Simulation summary

MACE-MPA-0 (machine-learned potential) gives trigonal CaMgCu2P2 [P-3m1] a bulk modulus of 74 GPa.
DFT-r2SCAN gives cubic Be4FeGe [F-43m] (keeping the Be4FeSi lattice) a bulk modulus of 210 GPa.
AFQMC predicts that CsCl-type BaO [Pm-3m] has a bulk modulus of 89 GPa. In experiments on BaO (Fm-3m), the bulk modulus is 70.7 GPa (298 K, adiabatic).
DFT-PBEsol predicts that tetragonal Zr3B2 [P4/mbm] has a bulk modulus of 155 GPa.
SevenNet-l3i5 (machine-learned potential) predicts that orthorhombic KAg2PSe4 [I222] has a bulk modulus of 20 GPa.
DFT-r2SCAN predicts that rhombohedral NiMn2TiO6 [R3] has a bulk modulus of 200 GPa.
DFT-HSE06 predicts that cubic MoRu2Zn [Fm-3m] has a bulk modulus of 275 GPa.
EAM (force field) predicts that tetragonal Al5PtPd2 [I4/mmm] has a bulk modulus of 129 GPa.
PET-OMat-S (machine-learned potential) predicts that ZrPdHg2 [P4/mmm] has a bulk modulus of 103 GPa.
SevenNet-0 (machine-learned potential) gives Ba2ZrO2Se2 [I4/mmm] a bulk modulus of 57 GPa.
DFT-r2SCAN gives rhombohedral CsCoS2 [R3m] a bulk modulus of 69 GPa.
PET-OMat-S (machine-learned potential) predicts that tetragonal Zr4MnCu [P4/mmm] has a bulk modulus of 106 GPa.
PET-OMat-S+D3(BJ) (machine-learned potential) predicts that rhombohedral Mg5Mn2Se3Te4 [R3m] has a bulk modulus of 42 GPa.
SevenNet-0 (machine-learned potential) gives orthorhombic MgSc3O [Cmcm] (remark: doubtful: it relaxed to a cell whose proportions differ from the given one's by over 8%) a bulk modulus of 92 GPa.
PET-MAD-S 1.6 (machine-learned potential) predicts that orthorhombic MgAsF5 [Immm] (remark: doubtful: the cell is unstable against strain in DFT) has a bulk modulus of 69 GPa.
DFT-PBEsol gives MgZn3Se4 [P-43m] a bulk modulus of 61 GPa.
DFT-HSE06 predicts that Ta2IrO6 [P-3m1] has a bulk modulus of 285 GPa.
PET-OMAD-S (machine-learned potential) gives hexagonal Ti3Cu4SiGe [P-62m] a bulk modulus of 144 GPa.
DFT-PBEsol predicts that tetragonal Co2CuAl4 [I4/mmm] has a bulk modulus of 114 GPa.
PET-MAD-S 1.6 (machine-learned potential) predicts that tetragonal Mg3Y4Ag [P4/mmm] has a bulk modulus of 45 GPa.
optPBE-vdW predicts that C15 PuNi2 (remark: doubtful: the cell is unstable against strain in DFT) has a bulk modulus of 124 GPa.
DFT-PBEsol predicts that monoclinic Sn3S2Se [C2/c] has a bulk modulus of 58 GPa.
DFT-PBEsol predicts that trigonal NiAuAgSn2 [P3m1] has a bulk modulus of 104 GPa.
PET-OMat-S (machine-learned potential) predicts that tetragonal TaCrAl6 [P4/mmm] has a bulk modulus of 121 GPa.